First-principles data

formula  system  theory  remark  result
near-interfacial O_i defect in an a-HfO2/a-SiO2 stack  at a depth of 2.1 Å in amorphous HfO2 from interface 2, first shell of 1 Hf + 1 Si for defect charge 0 and 2 Hf + 1 Si for -2  r2SCAN meta-GGA  one site in one model; a metastable level in HSE06; its depth differs with its charge; the same calculation in HSE06 missed its lab check  (-1/-2) charge transition level above the VBM of amorphous HfO2 0.93 eV
an O vacancy near the interface of amorphous HfO2 on amorphous Al2O3  4.1 Å into the amorphous HfO2 from interface 1, at a site bonded to 3 Hf  HISS  one site in one model; the same calculation in HSE06 missed its lab check  (+1/0) charge transition level above the VBM of amorphous HfO2 4.09 eV
arsenic vacancy near the HfO2/GaAs(110) interface  0.9 Å deep in GaAs, measured from interface 1 (upper (110) face of GaAs against HfO2), 3 Ga + 1 Hf neighbours  HSE06 hybrid DFT  one site in one model; one charge is only metastable; includes a wider rearrangement of the stack; not converged with the cell's size; this method missed its lab check  (+2/+1) charge transition level above the VBM of amorphous HfO2 2.54 eV; separation between the amorphous HfO2 conduction-band edge and the +2/+1 trap level, E_C − E_t 3.01 eV